DFT results

- HfSSe (P3m1), -4.5% uniaxial strain along [0001]: PBE+D3(BJ) a 3.671 Å, c-axis lattice parameter 5.658 Å, density 7.282 g/cm3, avg. NN distance rNN 2.574 Å, minimum distance from Hf to its nearest neighbors 2.530 Å, longest Hf bond length in the first coordination shell 2.662 Å
- WMo2ReS8 (P-6m2): PBE+D3(BJ) a 3.147 Å, c-axis lattice parameter 24.00 Å, density 6.602 g/cm3, avg. NN distance rNN 2.400 Å, minimum distance from Re to its nearest neighbors 2.395 Å, longest Re bond length in the first coordination shell 2.395 Å